{"formula": "TiSi", "sg": "Cmmm", "xc": "BLYP", "remark": "doubtful", "Fermi-surface average of v_F [10⁵ m/s]": 4.388}
{"formula": "NaLiGeTeO6", "sg": "R3", "case": "tin on the germanium site, 1 out of 4", "xc": "revTPSS", "remark": "doubtful: it includes the strain energy of another functional's geometry", "ΔE_sub [eV]": 0.48}
{"formula": "NbS2Cl2", "sg": "C2/m", "case": "neutral sulfur-site vacancy (site 1 of 2), 30-atom supercell", "xc": "PBE+D3(BJ)", "calculated widest gap in the density of states around E_F [eV]": 1.208, "calculated HOMO-LUMO energy gap ΔE_HL [eV]": 1.208, "measured": "undoped NbS2Cl2 (C2/m): band gap 1.89 eV (single crystal, 298 K, indirect, optical absorption)"}
{"formula": "Sc2AlN3", "sg": "P2_1/m", "case": "neutral interstitial oxygen atom, 24-atom simulation cell, with respect to the elemental phases", "xc": "WC", "remark": "doubtful: it includes the strain energy of another functional's geometry", "formation energy [eV]": -1.63}